When a Nb substitutional on Zr in Zr2CaTeO8 [#65] is calculated with HSE06, the (+1/-1) defect level above the top of the valence band is 2.98 eV and the (+1/-1) defect level below the bottom of the conduction band is 0.96 eV.

We ran r2SCAN+rVV10 with HSE06 band edges on interstitial Te in Bi2O2(TeO3) [Aem2] and found that its (+4/0) defect level above the top of the valence band is 1.91 eV and its (+4/0) defect level below the bottom of the conduction band is 1.23 eV.

We ran PBE0 on Si on the N site next to a B substitutional on Si in beta-silicon nitride (remark: B_Si–Si_N(0) can rearrange into a lower defect; B_Si–Si_N can rearrange into a lower defect) and found that its (+1/0) defect level above the top of the valence band is 2.06 eV.

When Se on the As site in alpha-arsenic triselenide (Wyckoff position 4e at (0.37, 0.2, 0.76)) is calculated with DD-RSH-CAM, the (+1/0) defect level above the top of the valence band is 1.01 eV, the (+1/0) defect level below the bottom of the conduction band is 1.24 eV, the (0/-1) defect level above the top of the valence band is 1.14 eV and the (0/-1) defect level below the bottom of the conduction band is 1.11 eV.

We ran DD-RSH-CAM on a Hf substitutional on Cd in cadmoselite (cadmium selenide) (remark: further charges may be stable) and found that its (+2/+1) defect level above the top of the valence band is 2.04 eV, its (+2/+1) defect level below the bottom of the conduction band is 0.07 eV, its (+1/0) defect level above the top of the valence band is 2.09 eV and its (+1/0) defect level below the bottom of the conduction band is 0.02 eV.

We ran PBE0 on a Ga substitutional on Sn in rutile tin dioxide and found that its (+1/0) defect level above the top of the valence band is 0.75 eV and its (0/-1) defect level above the top of the valence band is 1.08 eV.

When a F substitutional on O next to a Cl substitutional on O in α-alumina is calculated with PBE0, the (+2/0) defect level above the top of the valence band is 7.19 eV and the (0/-2) defect level above the top of the valence band is 7.97 eV.

When Zr on the Mo site in ZrMo2O8 (zirconium molybdate) [#12] is calculated with HSE06 (remark: further charges may be stable), the (+4/+2) defect level above the top of the valence band is 1.54 eV, the (+4/+2) defect level below the bottom of the conduction band is 2.89 eV, the (+2/+1) defect level above the top of the valence band is 1.91 eV, the (+2/+1) defect level below the bottom of the conduction band is 2.52 eV, the (+1/-2) defect level above the top of the valence band is 1.98 eV and the (+1/-2) defect level below the bottom of the conduction band is 2.45 eV.